DFT results

formula, space group, theory, electronic DOS at the Fermi energy [per eV per atom]
Sc6SiAs2S3, C2/m, r2SCAN, 0.29
tetragonal Au2SnTm2, P42/mnm, r2SCAN, 0.27
hexagonal Bi5La3Mn, P63/mcm, r2SCAN+rVV10, 0.38
trigonal NiS6Ti3, P-31c, r2SCAN, 0.42
orthorhombic Ag5PdSr6, Cmmm, r2SCAN, 0.72
monoclinic Au2La6NS, P21/c, r2SCAN+rVV10, 0.78
Ti7Ga3, C2/m, r2SCAN, 0.78
hexagonal B6La2Rh9, P6/mmm, r2SCAN, 0.22
Sr3ZnBi, C2/m, r2SCAN+rVV10, 0.30
monoclinic Ge2La6PSe3, C2/m, r2SCAN+rVV10, 0.22
rhombohedral AgAl2Ca, R-3m, r2SCAN, 0.36
monoclinic Fe4Sb3, C2/m, r2SCAN, 0.45
Ti6ZnC4, Cmcm, r2SCAN, 0.35
orthorhombic Ga7Pd2Sc3, Cmmm, r2SCAN, 0.41
tetragonal AgAl3Cu4La2, P-4m2, r2SCAN, 0.65
hexagonal Au3Mg2Y3, P63/mcm, r2SCAN, 0.66